Within r2SCAN+rVV10, the reaction P=O + HCl → P(Cl)-OH of one molecule with one P=O bond in borophosphosilicate glass with three B and two P to 14 Si (modelled as Si28B6P4O75) (at one 1.46 Å bond picked as typical, with the attacked P bonded to 4 O, and the double bond's O to 1 P) (remark: this method missed its lab check on reaction energies; the glass is a bond-switching model; the molecule splits at another bond first) is found to have a Gibbs free energy of reaction at 25 °C with each gas at 1 bar of 1.39 eV, a Gibbs free energy of reaction at 400 °C with each gas at 1 bar of 1.98 eV and a Gibbs free energy of reaction at 900 °C with each gas at 1 bar of 2.73 eV.